GFN1-xTB (tight binding) run on NbS8TaW2, isolated sheet finished: density of states within about 0.4 eV of the Fermi energy = 0.531 states/eV per atom
DFT (PBEsol) run on corundum-type indium sesquioxide(0001) surface [R-3c], film thickness 4.9 Å finished: VBM depth below vacuum = 5.65 eV [lab value: In2O3 (Ia-3): ionisation energy = 8.15 eV]
PBEsol+D3 run on ordered In0.5Ga0.5Sb(11-20) surface [P3m1], film thickness 6.8 Å finished: electron affinity = 4.40 eV
hybrid DFT (HSE06) run on Bi4Sb2Te9 [C2/m], sheet, 2 layers finished: calculated band gap E_g = 0.88 eV
DFT (PBEsol) run on Al3Cu2 [Immm] finished: density of states within about 0.4 eV of the Fermi energy = 0.353 states/eV per atom
PBE+D3 run on BiSbSeTe2 [R3m], isolated sheet, 1L nanosheet (remark: doubtful) finished: VBM depth below vacuum = 5.08 eV
PBE+D3(BJ) run on ordered Si1.5Ge0.5C(100) surface [Imm2], film thickness 9.7 Å finished: calculated E_g^dir = 0.703 eV
DFT (PBEsol) run on MnS2Zn [P3m1], Fe-on-Mn substitution, sublattice concentration 1/9 (remark: not the ground state; doubtful: the moment doesn't fit the electron count, so bands are partly filled on this k-mesh) finished: calculated energy of the lowest unoccupied state relative to the highest occupied state = 0.000 eV
DFT (PBEsol) run on GeHfO8TiZr [I-4] finished: direction-averaged hole mass m_h (harmonic mean) = 2.027 m_e
revPBE run on B2 CuSc(110) surface [Pm-3m], film thickness 18.5 Å finished: density of states within about 0.2 eV of the Fermi energy = 0.824 states/eV per atom
DFT (PBE) run on delafossite CuLaO2 [R-3m] finished: calculated widest DOS gap near the Fermi level E_F = 2.582 eV, calculated energy of the lowest unoccupied state relative to the highest occupied state = 2.582 eV
r²SCAN+D3(BJ) run on tantalum(IV) sulfide (TaS2) [R-3m], isolated sheet, 2-layer slab finished: energy of cleavage = 0.48 J/m2
MACE-MPA-0 (machine-learned potential) run on FeMoSi2 [P2_1] (remark: without LO-TO splitting) finished: highest-frequency Γ mode without LO–TO splitting = 398 cm-1
DFT (PBEsol) run on wurtzite CdTe [P63mc], (10-10) surface, 11.9 Å film finished: electron affinity = 4.05 eV [lab value: CdTe (zinc blende, F-43m): electron affinity = 4.28 eV (300 K)]
rev-vdW-DF2 run on Au3Cu(110) surface [P4/mmm], film thickness 6.1 Å (remark: doubtful: it includes the strain energy of another functional's geometry) finished: surface energy σ = 1.34 J/m2
DFT (PBE) run on SrCu4As2 [R-3m], neutral Cu vacancy (next to 4 As and 6 Cu), 28-atom cell, from the pure elements finished: ΔE_f = 0.01 eV